DFT results

1. monoclinic hafnium oxide (space group P2₁/c), Pd substituting for Hf (Pd_Hf), total magnetic moment 0 μB for q = -2 and 1 μB for q = -3: DD-r2SCAN + one-dimensional multiphonon theory with HSE06 coupling (remark: other routes probably dominate; such values missed their lab check badly, and real capture can be far faster) electron capture cross section by direct multiphonon emission at 300 K for the defect in charge state -2 4.4e-22 cm²
2. gaseous LuI⁺, doublet, cation of: lutetium monoiodide: ωB97X-D3(BJ) energy of zero-point vibrations 0.015 eV, harmonic frequency 246 cm⁻¹
3. N₂H₄ adsorbate on Ir(211): detailed balance with unit sticking on rev-vdW-DF2 (remark: this method missed its lab check on binding energies) lg(k_des/s⁻¹) at T = 200 °C -4.2, lg(k_des/s⁻¹) at T = 300 °C -0.5, lg(k_des/s⁻¹) at T = 400 °C 2.0
4. gas-phase dissociative electron attachment e⁻ + RhCp(CO)(py) → Rh(CO)(py)⁻ (rearranged) + Cp, py: pyridine: B2GP-PLYP-D3(BJ)//ωB97X-D3(BJ) (remark: not checked against measurements) thermochemical threshold Eth(0 K) 1.53 eV
5. one Cd atom on free-standing graphene with a 21.8° tilt boundary of pentagons and heptagons: HSE06+rVV10 on r2SCAN+rVV10 geometries (remark: not checked against measurements) cross-layer diffusion barrier starting at the landing site 10.29 eV
6. cubic AuAl₂ (purple plague) (space group Fm3̄m), Oᵢ migration, at 1 bar O₂, assuming a dilute solution and no compound formation: r2SCAN+rVV10 + harmonic transition-state theory on rescaled r2SCAN geometries and vibrations (remark: not checked against measurements; beyond the dilute limit, so only a formal value) base-10 logarithm of the permeability in atoms per meter per second at 100 °C 39.9, base-10 logarithm of the permeability in atoms per meter per second at 400 °C 30.1, base-10 logarithm of the permeability in atoms per meter per second at 800 °C 25.7
7. bare (110) face of tungsten, Mo(CO)6 adsorbed on a full inhibitor layer of butylamine (bound by BuNH2 → C4H10N* + ½ H2; 6.1 per nm²), less one molecule per cell,, in-plane cell area 1.48 nm²: r2SCAN+rVV10 (remark: not checked against measurements; it binds more strongly between the inhibitors) adsorption energy for molecular (undissociated) adsorption, negative if favorable -0.40 eV
8. amorphous SiO₂ with an OH coverage of 4.1 nm⁻², etch step (*O)2SiF2 + HCl(g) → (*O)SiClF2 + *OH (HCl breaking the Si-O back bond), initial bond lengths at one Si site: Si–F 1.58 and 1.58 Å, Si–O 1.59 and 1.61 Å, cell area 1.45 nm²: transition-state theory on HSE06-D3(BJ)//r2SCAN+rVV10 (remark: r2SCAN+rVV10 missed its lab check on barriers; one patch of a glass that a learned potential made; one site of one small amorphous model; the reference surface relaxed to a lower form; the surface is metastable, as it has a lower form) log10(rate/s⁻¹) per free site, from the gas at 1 Torr and 25 °C -15.6, log10(rate/s⁻¹) per free site, from the gas at 1 Torr and 250 °C -7.9, log10(rate/s⁻¹) per free site, from the gas at 1 Torr and 600 °C -3.8, common logarithm of the elementary-step rate constant in s⁻¹ at 25 °C, referenced to the adsorbed state -11.4, common logarithm of the elementary-step rate constant in s⁻¹ at 250 °C, referenced to the adsorbed state -1.6, common logarithm of the elementary-step rate constant in s⁻¹ at 600 °C, referenced to the adsorbed state 3.6
9. the asymmetric 52.2° grain boundary (3 -4 0)/(2 -11 10) (Σ75) in fcc Au: GGA-PBEsol (remark: not checked against measurements; sensitive to the k-points; may depend on the cell's size) grain boundary energy 0.51 J/m2
10. A-type lanthanum oxide, interstitial O (Oᵢ), charge +1, spin 1/2, about Ci symmetry, nucleus: La with 7 O at 2.37 to 2.75 Å, 4.11 Å from the atom with the most spin, mean of 2 alike: HSE06 hybrid DFT (remark: this charge is never the stable one; the isotropic part lacks core polarization) smallest-magnitude principal value of the ¹³⁹La hyperfine tensor 0.56 MHz, principal ¹³⁹La hyperfine coupling of second-largest magnitude 0.76 MHz, largest-magnitude principal value of the ¹³⁹La hyperfine tensor 2.06 MHz
11. zincblende indium phosphide (space group F4̄3m), P monovacancy (V_P), minimum-energy configuration at every charge state: DD-r2SCAN charge-state transition level (3+/+) referenced to the VBM 0.19 eV, pressure coefficient of ε(+3/+1) − EV -113 meV/GPa, pressure coefficient of EC − ε(+3/+1) 201 meV/GPa
12. beta-Si3N4 (space group P63/m), vacancy of Si next to interstitial H, charge -3, Cs symmetry, local vibrational mode: the 2nd highest of 2 found about its light atoms, a bend or wag of H across its bond to N: RPBE at r2SCAN's lattice harmonic frequency 1174 cm⁻¹